When Pt4Nb3HfGe4 (space group #6) is calculated with MACE-MPA-0 (machine-learned potential), the shear modulus (Hill average) is 72.19 GPa, the Young's modulus (Hill average) is 194.4 GPa, the highest zone-centre vibration of the computed cell is 232.7 cm⁻¹, the energy of mixing from HfPtGe and NbPtGe in the Pnma structure is -1.952 meV/atom, the Poisson's ratio (Hill average) is 0.347 and the longitudinal speed of sound in a polycrystal is 4.860 km/s.